Calculated properties

According to RPBE//rev-vdW-DF2, an adlayer of C6H6 on Ru(10-15) (1.69 nm² cell) (remark: not checked against measurements; a forced packing, past saturation) has a mean adsorption energy per adsorbate at 3.0 per nm² (negative values mean binding) of 0.04 eV. At the rev-vdW-DF2 level, NO-covered Co/Si-terminated CoSi2(110) (lateral cell area: 1.21 nm²) (remark: not checked against measurements; a forced packing, past saturation) shows a mean adsorption energy per adsorbate at 12.4 per nm² (negative values mean binding) of -1.70 eV. At the rev-vdW-DF2 level, N(CH3)3/Al3Ti(110) adlayer system with Al termination (lateral cell area: 1.4 nm²) (remark: not checked against measurements; at best metastable in rev-vdW-DF2) shows a mean adsorption energy per adsorbate at 2.9 per nm² (negative values mean binding) of -0.78 eV. At the RPBE//rev-vdW-DF2 level, an adlayer of NH3 on Co/Si-terminated CoSi(100) (1.17 nm² cell) (remark: not checked against measurements) shows a mean adsorption energy per adsorbate at 0.9 per nm² (negative values mean binding) of -0.78 eV, a mean adsorption energy per adsorbate at 3.4 per nm² (negative values mean binding) of -0.58 eV and a mean adsorption energy per adsorbate at 5.1 per nm² (negative values mean binding) of -0.45 eV. According to rev-vdW-DF2, an adlayer of tmeda on Si-terminated NiSi2(111) (1.54 nm² cell, tmeda: tetramethylethylenediamine) (remark: not checked against measurements) has a mean adsorption energy per adsorbate at 0.7 per nm² (negative values mean binding) of -1.57 eV, a mean adsorption energy per adsorbate at 1.3 per nm² (negative values mean binding) of -1.42 eV and a mean adsorption energy per adsorbate at 2.6 per nm² (negative values mean binding) of -1.24 eV. At the optB88-vdW//rev-vdW-DF2 level, an adlayer of chd on Ir(111) (1.61 nm² cell, chd: 1,3-cyclohexadiene) (remark: not checked against measurements; a forced packing, past saturation) shows a mean adsorption energy per adsorbate at 3.1 per nm² (negative values mean binding) of -1.62 eV and a mean adsorption energy per adsorbate at 5.0 per nm² (negative values mean binding) of -0.36 eV. According to rev-vdW-DF2, the rhodium (111) surface with adsorbed NH3 (lateral cell area: 1.01 nm²) has a mean adsorption energy per adsorbate at 7.0 per nm² (negative values mean binding) of -0.60 eV. According to r2SCAN+rVV10//rev-vdW-DF2, an adlayer of NH3 on Al-terminated RuAl(100) (1.07 nm² cell) (remark: not checked against measurements; the program warned about an electronic state) has a mean adsorption energy per adsorbate at 5.6 per nm² (negative values mean binding) of -0.76 eV and a mean adsorption energy per adsorbate at 7.4 per nm² (negative values mean binding) of -0.64 eV. According to rev-vdW-DF2, CH3/Al3Ta(110) adlayer system with Al termination (lateral cell area: 1.4 nm²) (remark: not checked against measurements; the surface itself rearranges; at best metastable in rev-vdW-DF2) has a mean adsorption energy per adsorbate at 10.0 per nm² (negative values mean binding) of -1.68 eV. According to optB88-vdW//rev-vdW-DF2, AlF-covered Al/Ni-terminated NiAl(110) (lateral cell area: 0.94 nm²) (remark: not checked against measurements) has a mean adsorption energy per adsorbate at 1.1 per nm² (negative values mean binding) of -2.09 eV, a mean adsorption energy per adsorbate at 8.5 per nm² (negative values mean binding) of -2.37 eV, a mean adsorption energy per adsorbate at 9.6 per nm² (negative values mean binding) of -2.33 eV and a mean adsorption energy per adsorbate at 10.7 per nm² (negative values mean binding) of -2.28 eV. At the rev-vdW-DF2 level, AlCl-covered Al/Ir-terminated IrAl(110) (lateral cell area: 1.02 nm²) (remark: not checked against measurements) shows a mean adsorption energy per adsorbate at 7.8 per nm² (negative values mean binding) of -3.03 eV and a mean adsorption energy per adsorbate at 8.8 per nm² (negative values mean binding) of -2.91 eV. At the optB88-vdW//rev-vdW-DF2 level, an adlayer of AlCl on Co(0001) (0.85 nm² cell) (remark: not checked against measurements; at best metastable in rev-vdW-DF2; a forced packing, past saturation) shows a mean adsorption energy per adsorbate at 12.9 per nm² (negative values mean binding) of -1.70 eV. At the r2SCAN+rVV10//rev-vdW-DF2 level, the molybdenum (110) surface with adsorbed PF3 (lateral cell area: 1.12 nm²) shows a mean adsorption energy per adsorbate at 6.2 per nm² (negative values mean binding) of -1.67 eV. At the rev-vdW-DF2 level, NO-covered Al/Sc-terminated Al3Sc(111) (lateral cell area: 1.16 nm²) (remark: not checked against measurements) shows a mean adsorption energy per adsorbate at 0.9 per nm² (negative values mean binding) of -3.22 eV and a mean adsorption energy per adsorbate at 3.4 per nm² (negative values mean binding) of -3.27 eV. At the optB88-vdW//rev-vdW-DF2 level, an adlayer of C6H6 on Ru/Si-terminated CsCl-type RuSi(110) (1.7 nm² cell) (remark: not checked against measurements) shows a mean adsorption energy per adsorbate at 0.6 per nm² (negative values mean binding) of -0.65 eV and a mean adsorption energy per adsorbate at 1.2 per nm² (negative values mean binding) of -0.58 eV. At the RPBE//rev-vdW-DF2 level, a layer of NH3 adsorbed on the silicon-terminated (10-11) face of hexagonal-phase MoSi2 (lateral cell area: 1.07 nm²) (remark: not checked against measurements; at best metastable in rev-vdW-DF2) shows a mean adsorption energy per adsorbate at 3.7 per nm² (negative values mean binding) of -0.02 eV. According to rev-vdW-DF2, NO/Mo3Si(110) adlayer system with Si termination (lateral cell area: 1.35 nm²) (remark: not checked against measurements; the surface itself rearranges) has a mean adsorption energy per adsorbate at 11.8 per nm² (negative values mean binding) of -1.97 eV, a mean adsorption energy per adsorbate at 13.3 per nm² (negative values mean binding) of -1.78 eV and a mean adsorption energy per adsorbate at 14.0 per nm² (negative values mean binding) of -1.71 eV. According to rev-vdW-DF2, AlF-covered Al/Co-terminated CoAl(110) (lateral cell area: 0.91 nm²) (remark: not checked against measurements; lies above a mixture of thinner and denser layers in rev-vdW-DF2; the program warned about an electronic state) has a mean adsorption energy per adsorbate at 4.4 per nm² (negative values mean binding) of -2.91 eV. At the optB88-vdW//rev-vdW-DF2 level, Al-terminated γ-TiAl(110) bearing a NH3 adlayer (lateral cell area: 1.37 nm²) (remark: not checked against measurements; the program warned about an electronic state) shows a mean adsorption energy per adsorbate at 6.6 per nm² (negative values mean binding) of -0.46 eV. At the optB88-vdW//rev-vdW-DF2 level, Zn adatom overlayer on W(110) (lateral cell area: 1.14 nm²) (remark: not checked against measurements) shows a mean adsorption energy per adsorbate at 0.9 per nm² (negative values mean binding) of -1.45 eV, a mean adsorption energy per adsorbate at 14.1 per nm² (negative values mean binding) of -1.78 eV, a mean adsorption energy per adsorbate at 17.6 per nm² (negative values mean binding) of -1.55 eV and a mean adsorption energy per adsorbate at 18.4 per nm² (negative values mean binding) of -1.52 eV. According to rev-vdW-DF2, an adsorbed CO layer on Mo–N-terminated β-phase Mo2N(001) (lateral cell area: 1.08 nm²) (remark: not checked against measurements; a forced packing, past saturation) has a mean adsorption energy per adsorbate at 15.7 per nm² (negative values mean binding) of -0.97 eV. At the r2SCAN+rVV10//rev-vdW-DF2 level, the copper (111) surface with adsorbed P(CH3)3 (lateral cell area: 0.9 nm²) shows a mean adsorption energy per adsorbate at 1.1 per nm² (negative values mean binding) of -1.77 eV, a mean adsorption energy per adsorbate at 2.2 per nm² (negative values mean binding) of -1.60 eV and a mean adsorption energy per adsorbate at 3.3 per nm² (negative values mean binding) of -1.36 eV. According to r2SCAN+rVV10//rev-vdW-DF2, an adlayer of N(CH3)3 on Al/Rh-terminated RhAl(110) (1.01 nm² cell) (remark: not checked against measurements) has a mean adsorption energy per adsorbate at 1.0 per nm² (negative values mean binding) of -1.13 eV, a mean adsorption energy per adsorbate at 2.0 per nm² (negative values mean binding) of -1.02 eV and a mean adsorption energy per adsorbate at 3.0 per nm² (negative values mean binding) of -0.78 eV. According to optB88-vdW//rev-vdW-DF2, the CO/NiSi(010) adlayer (Ni/Si-terminated substrate, axes b < a < c) (lateral cell area: 1.16 nm²) (remark: not checked against measurements) has a mean adsorption energy per adsorbate at 0.9 per nm² (negative values mean binding) of -1.20 eV, a mean adsorption energy per adsorbate at 3.5 per nm² (negative values mean binding) of -1.21 eV, a mean adsorption energy per adsorbate at 5.2 per nm² (negative values mean binding) of -1.17 eV, a mean adsorption energy per adsorbate at 6.9 per nm² (negative values mean binding) of -1.16 eV, a mean adsorption energy per adsorbate at 8.7 per nm² (negative values mean binding) of -1.15 eV and a mean adsorption energy per adsorbate at 10.4 per nm² (negative values mean binding) of -1.03 eV.